| Crystal | Symmetry | Functional | Remark | Highest Γ-point phonon frequency [cm-1] |
|---|---|---|---|---|
| Na₃RbAg₂Bi₂ | Pm, No. 6 | DFT (r2SCAN) | without LO-TO splitting | 174 |
| Nb₂Rh | I4/mcm, No. 140 | PET-OMat-S (machine-learned potential) | without LO-TO splitting | 294 |
| KBC | P63/mmc | PET-OMAD-S (machine-learned potential) | without LO-TO splitting | 930 |
| TiVMoRu | F-43m, No. 216 | SG4 | without LO-TO splitting | 289 |